{"formula": "Nb5Co", "sg": "Cmmm", "case": "(100) surface, 9.1 Å film", "xc": "DFT (LDA)", "remark": "doubtful: it includes the strain energy of another functional's geometry", "surface formation energy [J/m2]": 2.6}